Calculated properties

formula	symmetry	case	experiment	theory	remark	calculated energy gap [eV]
rhombohedral BiAgO$_{2}$	R$\bar{3}$m	+1.5% equibiaxial strain in (0001)	-	B3LYP+SOC	-	1.90
monoclinic ordered W$_{0.5}$Mo$_{0.5}$Se$_{1.75}$Te$_{0.25}$	Pm	+0.75% equibiaxial strain in (100)	-	HSE06@PBE	-	1.27
orthorhombic Pd$_{4}$S$_{5}$F$_{3}$	Imm2	-	-	r²SCAN	-	0.00
trigonal InScYN$_{3}$	P3m1	+3% equibiaxial strain in (0001)	-	revPBE	-	1.28
orthorhombic ordered As$_{2}$S$_{2}$Te$_{0.5}$Se$_{0.5}$	Imm2	-3% uniaxial strain parallel to [100]	-	LDA	-	1.19
cubic CaBa$_{2}$TeO$_{6}$	Fm$\bar{3}$m	external pressure of 3 GPa	-	r²SCAN+SOC	-	4.39
NaLi2F3	Immm	-	-	PBE+D3(BJ)	-	7.66
hexagonal La2O3	P-3m1	-	band gap = 6.0 eV	HSE06	-	5.40
WGeSiO6	P2	-	-	PBE	-	0.64
Mo4S6TeSe	-	sheet	-	HSE06	-	2.14
trigonal Ge$_{2}$Bi$_{2}$O$_{5}$	P$\bar{3}$m1	-	-	PW91	-	0.00
tetragonal AlZnCuMn	P4mm	-	-	MS2	-	0.00
In3GaSe3S	P3m1	-	-	PBE0@PBE	-	1.72
ZrO2	P42/nmc	-	band gap = 5.8 eV (tetragonal)	GW (G0W0 from PBE)	-	5.54
tetragonal ordered CaZr$_{0.5}$Ti$_{0.5}$O$_{3}$	P4/mmm	-	-	PBE	-	1.62
monoclinic Bi$_{4}$Mg$_{4}$YbSr	C2/m	-	-	PBEsol	doubtful; 4f levels left out	0.44
monoclinic AlTaO$_{4}$ (aluminum orthotantalate)	C2/m	-2.25% uniaxial strain parallel to [010]	-	r²SCAN	-	4.69
VW2NbS8	Pmm2	+2% uniaxial strain along [100], other dimensions held	-	PBE	-	0.00
InAl5N6	Cm	+2.4% biaxial strain in the (100) plane, other dimensions held	-	vdW-DF-cx	-	2.60
tetragonal InSc$_{2}$YN$_{4}$	I$\bar{4}$m2	-0.8% uniaxial strain parallel to [110]	-	PBEsol	-	0.63
Bi3SbS3Te3	-	sheet, +2% biaxial strain in its plane	-	PBE+D3	-	0.68
tetragonal RuScLa$_{2}$O$_{6}$	P4/mmm	-	-	PBEsol	-	0.00
Ga3PSb2	P3m1	at 1.5 GPa	-	PBE+rVV10L	-	0.00
RuCoAl2	P4/mmm	+2.25% shear strain between [110] and [001]	-	PBEsol	-	0.00
orthorhombic LiNa$_{5}$S$_{6}$	Amm2	-	-	r²SCAN	-	1.00
trigonal Ga$_{2}$InP$_{2}$As	P3m1	external pressure of 2 GPa	-	HSE06	-	1.22
Na2AgI3	P-3m1	-	-	GW (G0W0 from LDA)	-	3.85
cubic BiNaLi$_{2}$	Fm$\bar{3}$m	lattice parameters set to Li$_{2}$AgBi values	-	RPBE	-	0.47
orthorhombic Sn$_{3}$HfO$_{8}$	Pmmm	+4.5% equibiaxial strain in (010)	-	HSE06@PBE	-	2.58
Al2B3N5	C2	+1.5% biaxial strain in the (001) plane	-	PBEsol	-	3.19
rhombohedral MgPbSeTe	R3m	-	-	vdW-DF	-	0.81
orthorhombic ordered Ta$_{0.25}$Nb$_{0.75}$N	Imm2	+2.4% equibiaxial strain in (001)	-	rSCAN	-	0.00